At the DFT-HSE06 level, FeCo4 [R-3m] (remark: doubtful: it includes the strain energy of another functional's geometry) shows a formation energy of -0.08 eV/atom. According to PET-OMat-S (machine-learned potential), Ga2Ge2Te7 [C2/m] has a formation energy of 0.01 eV/atom. At the MACE-MPA-0 (machine-learned potential) level, RhTi5 [C2/m] shows a formation energy of -0.29 eV/atom. According to PET-OMat-S (machine-learned potential), Co2CuHf3 [P-3m1] has a formation energy of -0.30 eV/atom. At the PBEsol+D3(BJ) level, PbCsI2Br [Pmmm] shows a formation energy of -1.38 eV/atom. At the MS2 level, Ti5In2Sn [I4/mmm] (remark: doubtful: it includes the strain energy of another functional's geometry) shows a formation energy of -0.32 eV/atom. At the r2SCAN+rVV10 level, AlNi12Sb3 [P4/mmm] shows a formation energy of -0.19 eV/atom. According to SevenNet-0+D3(BJ) (machine-learned potential), K2ReF6 [P-3m1] has a formation energy of -2.49 eV/atom. At the DFT-HSE06 level, Ru8Co [I4/mmm] (remark: doubtful: it includes the strain energy of another functional's geometry) shows a formation energy of 0.27 eV/atom. At the MACE-MPA-0 (machine-learned potential) level, Sc4O3 [I4/mmm] shows a formation energy of -2.63 eV/atom. According to DFT-r2SCAN, CuNiSr2 [P6_3/mmc] has a formation energy of -0.04 eV/atom. According to DFT (LDA), CoMn5 [Cmmm] (remark: doubtful) has a formation energy of -0.03 eV/atom. According to DFT-r2SCAN, Ag4CdAs2 [R-3m] has a formation energy of 0.08 eV/atom. According to optB88-vdW, Co5V4Mg [P4/mmm] (remark: doubtful: it includes the strain energy of another functional's geometry) has a formation energy of -0.13 eV/atom. According to PET-OMAD-S (machine-learned potential), In3Nb5 [Cmmm] has a formation energy of 0.01 eV/atom. At the DFT-HSE06 level, Mo2HfSe4Te2 [P3m1] (remark: doubtful: it includes the strain energy of another functional's geometry) shows a formation energy of -0.75 eV/atom.